Simulation summary

Co1 Cu2 I4 in I-42m
functional: PBEsol
formation energy: -0.25 eV per atom

B4 Ca2 Ni2 Rh3 in Fmmm
functional: r2SCAN
average volume per atom: 12.8 Å³/atom

TaCuAl in Imma
functional: r2SCAN+D3(BJ)
average volume per atom: 14.1 Å³/atom

Zn2Hg2SeTe3 in P3m1, -2.4% biaxial strain in the (10-10) plane
functional: LDA
strain-induced change in total energy: 8.691 meV atom⁻¹
mean in-plane stress σ∥ (positive = tensile): -2.026 GPa

ZrVB4 in P6/mmm
functional: r2SCAN
phonon-limited in-plane resistivity ρab at room temperature: 7.812 micro-ohm cm
c-axis electron-phonon resistivity at room temperature: 11.70 micro-ohm cm
electron-phonon coupling constant λ: 0.346
electron mean free path (EMFP) at room temperature: 11.57 nm

As2 S1 Sc3 in Immm, at 15 GPa
functional: r2SCAN
longest Sc–neighbour distance in the first coordination sphere: 2.600 Å
ΔV/V: -11.58 %

Li4Be4AsP3 in Imm2
functional: HSE12
transverse acoustic velocity vT in polycrystalline form: 4.428 km/s
θD^el: 599.6 K

O6 Pd1 V2 in C2/m
functional: PBEsol
direction-averaged hole mass mh (harmonic mean): 1.684 m0
GH: 16.00 GPa
modulus of elasticity (Hill average): 43.59 GPa
ν (Hill average): 0.362
longitudinal wave velocity of the polycrystalline aggregate: 4.425 km/s

B2 N1 Rh2 Sr1 in I4/mmm, at 2.5 GPa
functional: HSEsol
average volume per atom: 12.0 Å³/atom

S4 Se6 Sn4 Ti1 in P3m1
functional: rVV10
lowest zone-center optical phonon frequency (negative if imaginary): -51.92 1/cm

Mg1 Ni2 Si2 in I4/mmm
functional: PET-OMat-S (machine-learned potential)
GH: 23.21 GPa
modulus of elasticity (Hill average): 65.48 GPa
elastic tensor component C11: 178.8 GPa
elastic tensor component C12: 65.53 GPa
elastic tensor component C13: 106.8 GPa
elastic tensor component C33: 204.0 GPa

MoW2AlN4 in P3m1
functional: mBEEF
electronic DOS in a window of about ±0.2 eV centered on the Fermi energy: 0.542 states/eV per atom